{"compound": "palladium diselenide", "space_group": "Pa-3", "system": "sulfur substituting for selenium, 1/16 substitution", "method": "r2SCAN meta-GGA", "DOS near EF (about ±0.4 eV) [states/eV per atom]": 0.554}
{"compound": "CuCoAl2 intermetallic", "space_group": "P4/mmm", "method": "optB88-vdW", "DOS near EF (about ±0.4 eV) [states/eV per atom]": 0.426}
{"compound": "TiHfCN", "space_group": "R3m", "system": "neutral carbon monovacancy, 28 atoms per supercell", "method": "DFT (PBEsol)", "DOS near EF (about ±0.4 eV) [states/eV per atom]": 0.300}
{"compound": "B2 IrAl", "system": "neutral interstitial nitrogen, 32 atoms per supercell", "method": "DFT-LDA", "DOS near EF (about ±0.4 eV) [states/eV per atom]": 0.199}
{"compound": "NiCu3 intermetallic", "space_group": "Cmmm", "method": "PW91", "DOS near EF (about ±0.4 eV) [states/eV per atom]": 0.547}
{"compound": "Zr4CN3", "space_group": "Pm-3m", "method": "DFT (PBEsol)", "remark": "doubtful", "DOS near EF (about ±0.4 eV) [states/eV per atom]": 0.289}
{"compound": "Au5CuSn6 intermetallic", "space_group": "R-3", "method": "WC", "DOS near EF (about ±0.4 eV) [states/eV per atom]": 0.346}
{"compound": "MnFeNi2", "space_group": "P4/mmm", "system": "Cu substituting for Ni, 12.5% Cu", "method": "DFT (PBE)", "remark": "doubtful", "DOS near EF (about ±0.4 eV) [states/eV per atom]": 0.888, "DOS spin polarization near EF [%]": -36.04, "net magnetic moment of the simulation cell (spin only) [μ_B]": 29.55}